First-principles data

Zr<sub>4</sub>C<sub>2</sub>SbS (space group P-6m2); HSE06; computed energy gap: 0.00 eV
dicobalt boride (Co<sub>2</sub>B) (space group I4/mcm), ε<sub>biax</sub> = +2.4% in the (001) plane; r2SCAN (remark: doubtful); orbital magnetic moment of the most magnetic element: 0.039 μB; E<sub>strain</sub>: 14.03 meV/atom; average in-plane normal stress (+ tensile, − compressive): 9.707 GPa
TaRh (space group P4/mmm); PBEsol; Debye temperature from elastic wave velocities: 332.0 K
CdZn<sub>2</sub>S<sub>2</sub>Se (space group R3m); PBEsol; arithmetic mean of the Voigt and Reuss shear moduli: 24.26 GPa; modulus of elasticity (Hill average): 64.83 GPa; C<sub>11</sub>: 97.98 GPa; C<sub>12</sub>: 48.76 GPa; C<sub>13</sub>: 43.28 GPa